First-principles data

formula	case	functional	remark	result
H-terminated Si(111) (one H per surface Si atom)	etch step (*Si)GeHF2 + HF(g) → *SiH + GeHF3(g) (HF breaking the last Ge-Si back bond), simulation box with 1.15 nm² in-plane area	r2SCAN+rVV10	-	Ge-F distance at the transition state (a bond that the reaction forms) 1.99 Å; Si-H distance at the transition state (a bond that the reaction forms) 1.74 Å; F-H distance at the transition state (a bond that the reaction breaks) 1.33 Å; Ge-Si distance at the transition state (a bond that the reaction breaks) 2.70 Å; lower bound on the transition state's imaginary frequency 968 cm-1
(101) surface of α-cristobalite SiO2 with a single-silanol density of 4.9 nm⁻²	etch step (*O)3Ge(OH) + HF(g) → (*O)3GeF + H2O(g) (HF replacing OH; Ge in place of the reacting Si atom), simulation box with 1.63 nm² in-plane area	r2SCAN+rVV10	-	Ge-F distance at the transition state (a bond that the reaction forms) 2.05 Å; O-H distance at the transition state (a bond that the reaction forms) 1.19 Å; F-H distance at the transition state (a bond that the reaction breaks) 1.17 Å; Ge-O distance at the transition state (a bond that the reaction breaks) 1.89 Å; lower bound on the transition state's imaginary frequency 648 cm-1
Ge(100) 2×1 with each dimer SH-capped on one atom and H-capped on the other, the SH-capped atoms all on the same side of the row	etch step (*Ge)2(*GeH)Ge(SH) + HF(g) + HF(g) → (*Ge)2(*GeH)GeF + HF(g) + H2S(g) (HF replacing SH, with a second HF as the proton's relay), at a site where one Ge atom starts bonded to S at 2.26, Ge at 2.45, Ge at 2.46, Ge at 2.50 Å, 1.28 nm² cell	r2SCAN+rVV10	-	Ge-F distance at the transition state (a bond that the reaction forms) 2.00 Å; F-H distance at the transition state (a bond that the reaction forms) 0.96 Å; S-H distance at the transition state (a bond that the reaction forms) 1.36 Å; F-H distance at the transition state (a bond that the reaction breaks, shorter of two) 1.50 Å; F-H distance at the transition state (a bond that the reaction breaks, longer of two) 1.96 Å; Ge-S distance at the transition state (a bond that the reaction breaks) 2.59 Å
H-terminated Si0.5Ge0.5(100)-(2×1) surface with one H per dimer atom	etch step (*Ge)2(*SiH)GeF + HF(g) → (*Ge)(*SiH)GeF2 + *GeH (HF breaking the Ge-Ge back bond), periodic surface cell, 1.22 nm² in area	r2SCAN+rVV10	one random arrangement of the alloy	Ge-F distance at the transition state (a bond that the reaction forms) 2.01 Å; Ge-H distance at the transition state (a bond that the reaction forms) 1.89 Å; F-H distance at the transition state (a bond that the reaction breaks) 1.11 Å; Ge-Ge distance at the transition state (a bond that the reaction breaks) 3.03 Å; lower bound on the transition state's imaginary frequency 520 cm-1